First-principles data

harmonic transition-state theory on r²SCAN+rVV10//rev-vdW-DF2 gives the reaction Ru(chd)* → Ru* + chd* on Ru(10-11) (chd: 1,3-cyclohexadiene) (remark: the same calculation in rev-vdW-DF2 missed its lab check on barriers; DFT didn't follow the whole path) a log10 of the forward rate coefficient in s⁻¹ at 200 °C of 0.3, a log10 of the forward rate coefficient in s⁻¹ at 300 °C of 2.5, a log10 of the forward rate coefficient in s⁻¹ at 400 °C of 4.0 and a log₁₀(k_−1/s⁻¹), reverse step, per site with θ = 1 for each reacting adsorbate, T = 300 °C of 0.6.

optB88-vdW//rev-vdW-DF2 gives the reaction 2 NH2* → NH3* + NH* on Hf/N-terminated HfN(100) (remark: not checked against measurements; the program warned about an electronic state) a ΔE of reaction with adsorbates at infinite separation of 1.06 eV.

rev-vdW-DF2 gives adsorbed Ta(C2H4)Br4 on Al-terminated Al3Ta(110) a d_C–C of the adsorbed species of 1.48 Å.

RPBE on rescaled r²SCAN geometries predicts that B bound to the Al vacancy in Al3Sc in No. 221 (B with 4 Al and 4 Sc neighbors, incl. Al vacancy formation, μ_B from B2H6 with H2 as product, μ_Al from pure Al) (remark: not checked against measurements) has a heat of solution without zero-point correction of 2.36 eV and an E_sol incl. r2SCAN ZPE of 1.98 eV.

r²SCAN+rVV10 with HSE06 band edges predicts that C(i) in zinc-blende InSb (under the most favourable growth conditions for the dopant, Δμ_C = 0 eV relative to the elemental phase) (remark: an unsure finite-size correction; a lower state may be missing; not checked against measurements) has a ΔEf(q = +2) with the Fermi energy at the VBM of 4.85 eV, a ΔEf(q = +1) with the Fermi energy at the VBM of 4.49 eV and a formation energy (EF = Eg/2) of 4.67 eV.

r²SCAN+rVV10 gives lanthanum- and gallium-doped Pca2_1 ZrO2 with the two dopants on 3.12% and 3.12% of the cation sites respectively and 1.56% of the O sites vacant for charge compensation (stress-free, one Zr30LaGaO63 SQS, homogeneous ferroelectric reversal along the tetragonal-mediated path) an average anion displacement during polarization switching, measured against the cations of 0.520 Å and an effective charge of an anion over its travel of -1.97 e.

B2GP-PLYP-D3(BJ)//ωB97X-D3(BJ) predicts that the gas-phase dissociative electron attachment e⁻ + MoH2Cl4 → MoHCl4 + H⁻ (remark: not checked against measurements; the neutral has a lower form) has a reaction threshold energy from thermochemistry at 0 K of 1.03 eV.

HSE06 predicts that Co(i) in wurtzite GaN (total spin moment of 3 μB in the +2 charge state and 2 μB in the +1 charge state) has a double donor level (2+/+) above Ev of 1.12 eV and a double donor level (2+/+) below Ec of 2.09 eV.